DFT results

When LiCa4Ga3N6 (space group Im-3m) is calculated with SOGGA11-X, the calculated min. direct gap is 3.864 eV.